With ωB97M-V//r2SCAN+rVV10, we obtain for BF3/hexagonal La2O3(0001) (clean) (molecularly adsorbed at 0.83 per nm²) (remark: not checked against measurements) a ΔE_ads (negative means binding) of -2.64 eV. Calculations on RuOF4 adsorbed on Ru(0001) precovered with 4.9 C2H5 per nm² (1.02 nm² cell) with optB88-vdW//rev-vdW-DF2 (remark: the same calculation in rev-vdW-DF2 missed its lab check on clean surfaces; the layer has a lower arrangement that the search missed; the search may have missed a lower arrangement of the layer) yield a binding energy to the surface (negative if bound) of -4.94 eV and an E_ads − E_ads(clean surface), positive if weaker of -0.25 eV.